Compound; System; Method; Displacement of Ag from the lattice site [Å]
AlN; aluminum-site silver, q = +1, 3 unpaired spins; DFT-r2SCAN; 0.02